Computed values

Formula, Symmetry, System, Functional, Remark, Total spin moment per cell [μB], Largest local spin magnetic moment μ_spin [μB]
HfSn2S5Se, P3m1, "substitutional P on the Se site, substituted fraction x = 1/4", PBE+D3(BJ), "doubtful: the moment doesn't fit the electron count, so bands are partly filled on this k-mesh", 0.778, 0.150